We ran DFT (r2SCAN) on Mn2FeCoNi intermetallic [Cmmm] and found that its formation energy is -0.2 eV per atom.
We ran DFT (LDA) on elpasolite Cs2LiYCl6 and found that its depth of absorption at 30.4 nm by TDDFT is 78.5 nm, its depth of absorption at 58.4 nm by TDDFT is 11.8 nm, its reflectance at 30.4 nm by TDDFT is 0.51 %, its reflectance at 58.4 nm by TDDFT is 11.4 % and its depth of absorption at 30.4 nm over that at 58.4 nm is 6.6.